DFT results

Within r²SCAN+rVV10 with HSE06 band edges, Fm-3m Rh(110)/Pm-3m Ca3BiN(110) (remark: this method failed a lab check: a barrier's change between two metals on one substrate) is found to have an n-type SBH of 0.709 eV.